Task: estimate the DFT-PBEsol result for an Ir-on-Co substitution (8-fold site) in Co4 Ga3 Ge1 [P4/mmm, tetragonal] (1 in 16).
Answer: length of lattice vector a 2.857 angstrom, lattice constant c 11.51 angstrom, average distance from the impurity site to the 8 nearest atoms 2.544 angstrom and ΔV/V (per-atom volumes) 1.454 %

Q: What does DFT-r2SCAN give for Ba1 Pd1 Zn2 [Cmcm, orthorhombic]?
A: The length of lattice vector a is 4.202 angstrom, the lattice parameter b is 11.59 angstrom and the lattice constant c is 7.692 angstrom.